First-principles data

Hf3Co (Cmcm), dilute Ag solute / r2SCAN / Ag solution energy E_sol 0.51 eV / solution enthalpy ΔH_sol of Ag at the solid solubility limit 0.83 eV / ΔV per Ag atom 7.5 Å³
ScHf3N (Pmn21), dilute Ag solute / r2SCAN / Ag solution energy E_sol 1.11 eV / solution enthalpy ΔH_sol of Ag at the solid solubility limit 1.71 eV / ΔV per Ag atom -4.4 Å³
Co5Si2B (I4/mcm), dilute Ag solute / r2SCAN / Ag solution energy E_sol 2.48 eV / solution enthalpy ΔH_sol of Ag at the solid solubility limit 2.48 eV / ΔV per Ag atom 7.7 Å³
ScZr₆N₈ (#225), Ag at infinite dilution / r2SCAN / Ag solution energy E_sol 2.40 eV / solution enthalpy ΔH_sol of Ag at the solid solubility limit 2.40 eV / ΔV per Ag atom 7.4 Å³
Ti₂TaC₂ (#15), Ag at infinite dilution / r2SCAN / Ag solution energy E_sol 3.64 eV / solution enthalpy ΔH_sol of Ag at the solid solubility limit 3.64 eV / ΔV per Ag atom 0.5 Å³